Calculated properties

Task: estimate the DFT-PBE result for BaPbSn2O6 in Amm2, No. 38.
Answer: ΔH_f -1.71 eV atom⁻¹

Q: What does DFT-PBE give for In4P3As in Amm2?
A: The ΔH_f is -0.24 eV atom⁻¹.

Task: estimate the AM05 result for Ba2ZrTiO6 in Fm-3m, No. 225 (initial structure: R3m).
Answer: ΔH_f -3.35 eV atom⁻¹

Q: What does revTPSS give for a 2D slab of ZrSSe?
A: The ΔH_f is -1.50 eV atom⁻¹.

Q: What does DFT (LDA) give for cesium hexabromoselenate(IV) in Fm-3m, No. 225 (remark: doubtful: it includes the strain energy of another functional's geometry)?
A: The ΔH_f is -1.30 eV atom⁻¹.

Q: What does DFT-PBE give for LiCaSnNbO6 in F-43m, No. 216 (remark: doubtful: it includes the strain energy of another functional's geometry)?
A: The ΔH_f is -2.18 eV atom⁻¹.

Q: What does PBE+SOC give for CdBe4SSe4 in Imm2, No. 44 (remark: doubtful: it includes the strain energy of another functional's geometry)?
A: The ΔH_f is -0.73 eV atom⁻¹.

Q: What does DFT-PBEsol give for MoCo2 in Fd-3m, No. 227?
A: The ΔH_f is 0.00 eV atom⁻¹.

Measurements on SnSO4 (Pnma) find a formation enthalpy of -887 kJ/mol (298.15 K).
Task: estimate the DFT-PBEsol result for tin(II) sulfate in Pnma, No. 62.
Answer: ΔH_f -1.46 eV atom⁻¹

Q: What does DFT-PBEsol give for Mg2CdZnSe4 in P4/mmm, No. 123?
A: The ΔH_f is -0.83 eV atom⁻¹.

Q: What does PBE+D3 give for Ga2AlAs2P in I-4m2, No. 119?
A: The ΔH_f is -0.44 eV atom⁻¹.

Q: What does DFT-PBEsol give for Cs2NiO2 in I4/mmm, No. 139?
A: The ΔH_f is -1.15 eV atom⁻¹.